Computed values

Crystal; Case; Theory; Remark; avg. reaction energy, zero to current coverage [eV]
amorphous HfO2 with 6.7 OH per nm², after replacing 0.8 OH per nm² by F; reaction OH(surface) + 1/2 F2(g) → F(surface) + 1/2 O2(g) + 1/2 H2(g), 1.20 nm² cell; rev-vdW-DF2//r2SCAN+rVV10; "not checked against measurements; one patch of a glass that a learned potential made"; -1.00
Al(110) slab, initially bare, with S surface coverage of 4.4 atoms per square nanometre; reaction H2S(g) → S(surface) + H2(g), 0.90 nm² surface cell; RPBE//r2SCAN+rVV10; "r2SCAN+rVV10 missed its lab check; a rebuilt layer, which a real surface needn't reach"; -1.42